First-principles data

According to LAK on r2SCAN geometries, an O atom (bonded to 3 In and 1 Zn; to 3 In without the defect; 3.69 Å from the defect) at an O vacancy holding one H (charge -1; as H on metal; the missing O was bonded to 1 In, 1 Ga and 2 Zn; nearest metals Zn at 1.6 Å, Zn at 1.9 Å, Ga at 2.2 Å, In at 2.6 Å and Ga at 3.0 Å) in amorphous InGaZnO4 (cooled at 3 K/ps) (remark: such values missed their lab check; a learned potential made the glass; metals trap two of the electrons, and in HSE06 such forms are almost never as stable as charge +1) has a quadrupole coupling C_Q of ¹⁷O of 1.78 MHz. At the LAK on r2SCAN geometries level, an O atom (bonded to 1 In and 2 Ga; 2.79 Å from the defect) at interstitial H (charge -1; as H on metal; nearest metals In at 1.9 Å, In at 2.0 Å, Zn at 2.8 Å, In at 2.9 Å and Ga at 3.2 Å) in amorphous multicomponent oxide with In, Ga and Zn cations in a mole ratio of 1:4:1 (remark: such values missed their lab check; a learned potential made the glass; usually not the lowest form at this charge) shows a quadrupole coupling C_Q of ¹⁷O of 4.20 MHz. According to transition-state theory on r2SCAN+rVV10, tetrakis(dimethylamido)molybdenum adsorbed on a full inhibitor layer of (dimethylamino)trimethylsilane (bound by SiMe3(NMe2) → SiC5H14N* + ½ H2; 2.0 per nm²) on bare Mo(110) (1.54 nm² cell, gas at 10 Pa) (remark: not checked against measurements; with estimated vibrations) has a log10 of the equilibrium fractional coverage by the intact molecule, ignoring reactions (250 °C) of -9.6. According to PBEsol on r2SCAN+rVV10 geometries, N impurity replacing O at the 180° DW on (010) in the polar o-phase (Pca2_1) of Hf0.5Zr0.5O2 (DW with tetragonal motif retained and polar layers lined up, [001] layered cation order, net defect charge -1 e, frac. coords (0.25, 0.25, 0.25) in the nonpolar parent, O site (CN 4), 53 Å² of DW per defect) (remark: not checked against measurements; uncorrected for its images' field, which can attract the wall) has a binding energy to the wall (positive if they attract) of 0.005 eV and a size of its energy difference between the two domains of 0.009 eV. According to rev-vdW-DF2, the band of the antisymmetric C-H stretch of CH3 bonded to C (2 modes per cell) at the reacting site after the step OH* + EtSH → SEt* + H2O on hydroxylated m-HfO2(-111) surface (OH coverage: 2.3 nm⁻² terminal, 2.3 nm⁻² bridging) (1.3 nm² supercell) (remark: such values missed their lab check in r2SCAN+rVV10; the product may have lower forms) has a harmonic wavenumber (intensity-weighted mean) of 2995 cm-1. At the PBE0-D3(BJ)//ωB97X-D3(BJ) level, gaseous WCl3 (name: tungsten trichloride) (remark: not checked against measurements) shows a vertical ionization energy of 8.47 eV, a vertical electron affinity of 1.34 eV, an adiabatic electron affinity of 1.79 eV and an anion vertical detachment energy of 2.58 eV. At the ωB97M-V/SMD//B3LYP-D4 level, the second transition state of In-O bond breaking during aqueous etching of In2O3 with HF (modeled by the InF2(H2O)-OIn(OH)2(H2O) cluster) (3 further explicit waters, etchant at 1 mol/L, a path on which the metal first binds the new group; at this point: In-O breaks and H transfer) shows a In-O Wiberg bond order (bond to the leaving group) of 0.07, an intrinsic atomic orbital charge on the central In of 1.67 e and an intrinsic atomic orbital charge on the leaving O of -0.90 e. According to harmonic transition-state theory on r2SCAN+rVV10//rev-vdW-DF2, the reaction Al(CH3CH(CH2)CH3)2Cl* → Al(CH3CH(CH2)CH3)2* + Cl* on Al/Ir-terminated IrAl(110) (remark: the same calculation in rev-vdW-DF2 missed its lab check on barriers; the saddle has no imaginary mode on a rigid slab; the saddle is mainly another motion than the bond's breaking) has a log10 of the backward rate constant in s⁻¹ (300 °C, per site at unit coverages) of 12.1 and a log10 of the reaction probability per collision from the gas (300 °C) of 0.0. According to rev-vdW-DF2 on r2SCAN+rVV10 geometries, one triplet O2 molecule in borophosphosilicate glass (Si28B6P4O75, B:P:Si = 3:2:14) (lowest-energy interstitial site of one cell, centre 3.01 Å from the nearest pristine host atom, shortest nonbonded contact O···O 2.91 Å) (remark: not checked against measurements; the glass is a bond-switching model; the search can miss sites where the gas takes an electron or reacts) has a solution energy (from the free gas, negative if bound) of -0.22 eV. According to scalar-relativistic r2SCAN, a neutral Ca atom interacting with a neutral Co atom in vacuum (most stable electronic state found within the spin-unrestricted approach) has a net number of unpaired spins (1.1 Å apart) of 1, a net number of unpaired spins (1.2 Å apart) of 1, a net number of unpaired spins (1.3 Å apart) of 1, a net number of unpaired spins (1.4 Å apart) of 1, a net number of unpaired spins (1.5 Å apart) of 1 and a net number of unpaired spins (1.6 Å apart) of 1. At the r2SCAN-D4//ωB97X-D3(BJ) level, the gas-phase dissociation AlO(OH) → AlO + OH (remark: not checked against measurements) shows a bond dissociation energy at 0 K of 4.61 eV. At the ωB97X-D3(BJ) level, gaseous ZrF4(CO)⁻ (doublet, anion of: carbonyltetrafluorozirconium) shows a zero-point energy of 0.382 eV, a lowest harmonic wavenumber of 26 cm-1 and a highest harmonic wavenumber of 1957 cm-1. At the HSE06 on r2SCAN geometries level, an H atom (of a hydroxyl; nearest O at 1.028 and 1.47 Å; its O has Ga at 1.92 Å (which has 5 O), In at 2.26 Å (6 O), In at 2.54 Å (6 O)) at interstitial H (charge -1; as a hydroxyl; nearest metals Ga at 2.3 Å, Zn at 2.5 Å, Ga at 2.6 Å, In at 2.8 Å and In at 2.8 Å) in amorphous multicomponent oxide with In, Ga and Zn cations in a mole ratio of 3:2:1 (remark: such values missed their lab check, which had only other elements; a learned potential made the glass; metals trap two of the electrons, and in HSE06 such forms are almost never as stable as charge +1; includes a lasting rearrangement of the glass) shows a quadrupole coupling C_Q of ²H of 0.138 MHz and a field-gradient asymmetry η of 0.06. According to r2SCAN on HSE06 geometries, the O_i defect in zinc(II) oxide (charge +1, spin 1/2, about C1 symmetry, nucleus: Zn with 4 O at 1.91 to 2.07 Å, 2.07 Å from the atom with the most spin) (remark: the isotropic part lacks core polarization) has an isotropic ⁶⁷Zn hyperfine coupling a of -10.2 MHz and an axial ⁶⁷Zn hyperfine coupling b (A∥ = a + 2b) of 2.66 MHz. According to r2SCAN+rVV10 with PBEsol's Born charges and ε∞, (Ta, N) co-substituted perovskite SrHfO3 (1 Ta on Hf sites and 1 N on O sites per 8 formula units) (most stable configuration found, fully relaxed, P1 symmetry, pseudocubic a ≤ b ≤ c, clamped single-domain values at 0 K) (remark: this method missed its lab check; the cell is polar, so this may be a frozen ferroelectric's response) has a lowest principal static permittivity of 27.3, a middle principal static permittivity of 30.5 and a highest principal static permittivity of 34.5. At the PBEsol level, the anatase polymorph of TiO2 with substitution of 1 Ti by Ca and 2 O by F in every 8 formula units (lowest-energy configuration found, relaxed to zero stress, space group P-42m, parent anatase axes with a ≤ b) (remark: the same calculation in PBEsol on the r2SCAN+rVV10 structure missed its lab check) shows an optical permittivity along a of 5.58, an optical permittivity along b of 5.58 and an optical permittivity along c of 5.26. At the RPBE//r2SCAN+rVV10 level, the reaction SiMe3(NMe2) → C5H14NSi* + H* (by C-H scission; SiMe3(NMe2) = (dimethylamino)trimethylsilane) on Co(0001), with a full layer of H in fcc hollows (0.84 nm² cell) (remark: r2SCAN+rVV10 missed its lab check on barriers) shows an activation barrier (from the adsorbed state) of 2.17 eV and a transition-state energy (relative to the separated reactants) of 2.54 eV. According to scalar-relativistic r2SCAN, a neutral Kr atom interacting with a neutral La atom in vacuum (lowest electronic state found, classical scattering, repulsive part of the potential, Kr projectile on a stationary La target, lab-frame energy) (remark: not checked against measurements) has a nuclear stopping cross section (at 160 eV) of 438 eV Å², a nuclear stopping cross section (at 481 eV) of 791 eV Å², a nuclear stopping cross section (at 1603 eV) of 1400 eV Å² and a nuclear stopping cross section (at 4810 eV) of 2210 eV Å². According to B2GP-PLYP-D3(BJ)//ωB97X-D3(BJ), the gas-phase ion-pair formation e⁻ + SiCl3(NHMe) → SiCl3⁻ + NHMe⁺ (rearranged) + e⁻ (remark: not checked against measurements) has a thermochemical threshold energy at 0 K of 7.52 eV. According to harmonic transition-state theory on RPBE//rev-vdW-DF2, SiF2I2* → SiF2I* + I* on the Si-terminated C54-TiSi2(111) surface has a log10 of the backward rate constant in s⁻¹ (300 °C, per site at unit coverages) of 1.9 and a log10 of the reaction probability per collision from the gas (300 °C) of -10.2. According to ωB97M-V/SMD//B3LYP-D4, the second intermediate in the aqueous cleavage of the Si-O bond of Si(OH)F2-OSiH3 (a cluster model of SiO2) by F⁻ (2 further explicit waters, etchant at 1 mol/L, associative path; at this point: adduct) has a Si-O Wiberg bond order (bond to the leaving group) of 0.60, an intrinsic atomic orbital charge on the central Si of 1.94 e and an intrinsic atomic orbital charge on the leaving O of -1.04 e. At the LAK on r2SCAN geometries level, GaN (space group P6_3mc) doped with 9.2×10²⁰ cm⁻³ of Zn replacing 2.08% of the Ga atoms (periodic neutral impurities, r2SCAN lattice of the undoped host, spin-orbit coupling neglected) (remark: not checked against measurements) shows a number of free holes per dopant of 1. At the PBEsol on r2SCAN+rVV10 geometries level, a shorted capacitor of polar (Pca21) Hf0.5Zr0.5O2 (001) between O-ended RuO2(100) electrodes (8 cation planes thick, ordered alloy, rutile RuO2 strained to fit the film, abrupt single-domain model, polarization counted from cubic fluorite) (remark: not checked against measurements; sensitive to spin; the film became distorted at an interface) shows an out-of-plane electric field in the film (negative if it opposes the polarization) of -8.2 MV/cm. According to scalar-relativistic PBE0, an isolated pair of neutral He and Na atoms (lowest electronic state found, head-on collision, by centre-of-mass energy) (remark: not checked against measurements) has a distance of closest approach (at 1 eV) of 1.577 Å, a distance of closest approach (at 3 eV) of 1.288 Å, a distance of closest approach (at 10 eV) of 1.006 Å, a distance of closest approach (at 30 eV) of 0.753 Å, a distance of closest approach (at 100 eV) of 0.453 Å and a distance of closest approach (at 300 eV) of 0.2723 Å. At the r2SCAN-D4/SMD//B3LYP-D4 level, the aqueous cleavage of the B-O bond of [B(OH)3-OSiH3]⁻ (a cluster model of borosilicate glass) by water (helped by H3PO4) (3 further explicit waters, etchant at 1 mol/L, dissociative path) (remark: this method missed its lab check) shows a Gibbs energy barrier at 25 °C (largest rise from the reactants or any minimum reached first) of 44.7 kJ/mol and a log10 of the Eyring rate per bond in s⁻¹ (25 °C, 1 mol/L of etchant) of 5.0. According to RPBE on r2SCAN+rVV10 geometries, a ferroelectric o-phase (Pca21) Hf0.5Zr0.5O2 (001) layer between two grounded Mo (110) contacts (8 cation planes thick, ordered alloy, bcc Mo strained to fit the film, abrupt single-domain model, polarization counted from cubic fluorite, with 1/6 O removed for each outermost cation at its top interface, polarized away from the top interface) (remark: not checked against measurements; includes any change in the interface's reconstruction) has an energy change from the stoichiometric interface (relative to O2 at 0 K, uncorrected) of 3.61 eV per O removed. According to RPBE, the C11b WSi2 (115)[1-10] symmetric tilt grain boundary (remark: not checked against measurements; the work of separation may be too high; may not be converged) has a work of separation of 2.83 J/m². At the r2SCAN+rVV10 level, a 4-atom Sb cluster on monolayer WS2 (unreacted with the surface) (remark: this method missed its lab check; the flat form isn't level) shows an energy of the heaped or upright form less the flat-lying form of -1.67 eV. According to binary-encounter-Bethe (BEB) theory on Hartree-Fock orbitals with an ωB97M-V threshold, gaseous Rh(CO)3(NO) (name: tricarbonyl(nitrosyl)rhodium) (remark: not checked against measurements; its ionization threshold is unsure; Hartree-Fock's electronic state may differ from DFT's) has a total electron-impact ionization cross section at 70 eV of 14.7 Å², a total electron-impact ionization cross section at 100 eV of 15.2 Å², a total electron-impact ionization cross section at 200 eV of 13.1 Å², a total electron-impact ionization cross section at 500 eV of 8.27 Å² and a total electron-impact ionization cross section at 1000 eV of 5.17 Å². At the PBEsol ΔSCF on r2SCAN+rVV10 geometries level, a Br atom (in Br3Si; bonded to Si; one of 2 alike) of reacted SiBr4 (split into Br3Si (on Ni and Si) and Br (on Si)) on bare NiSi(010), in the setting Pnma, whose b is the shortest axis (coverage 0.89 per nm²) (remark: not checked against measurements; the thin slab distorts; the surface is metastable, as it has a lower form; other products may be lower) shows a core-level Br 3d5/2 binding-energy shift (relative to Br bonded to Si in gaseous SiBr4, after adding the adsorbate-free surface's work function) of -2.15 eV. At the rev-vdW-DF2 level, breakdown of CH3NC already adsorbed on Al-terminated RuAl(100) into CH3N* and adsorbed C (remark: this method missed its lab check) shows an activation barrier from the adsorbed reactant of 1.29 eV. According to r2SCAN+rVV10, the reaction Si-CH3 + H2S → Si-SH + CH4 of one molecule with one Si-CH3 bond in low-k organosilicate glass (SiCOH) with a 2:3 CH3:Si ratio (Si27C18O45H54 supercell) (at one 1.84 Å bond picked for a low product, with the attacked Si bonded to 3 O and 1 C, and the leaving C to 3 H and 1 Si at angles of 110°, 111° and 111° to the bond, at the transition state) (remark: the glass is a bond-switching model) has an imaginary wavenumber with the rest of the glass held still of 622 cm-1, a distance from the attacked Si to the leaving C of 2.14 Å, a distance from the attacked Si to the molecule's S of 2.51 Å, a distance from the molecule's S to the transferred H of 1.84 Å and a distance from the leaving C to the transferred H of 1.27 Å.